## monoclinic hafnium(IV) oxide, O<sub>i</sub> defect, charge -2, atom: Hf with 8 O at 2.05 to 2.36 Å, 2.1 Å from the defect
r²SCAN ΔSCF results
remark: such values missed their lab check, which had only other elements; the frozen core may make Hf's shifts 10 to 20% too large
Hf 4f XPS chemical shift relative to the defect-free host: -0.64 eV
initial-state component of the hafnium 4f XPS chemical shift, referenced to the defect-free host: -0.57 eV
final-state relaxation contribution to the Hf 4f BE shift from the perfect-lattice value: -0.07 eV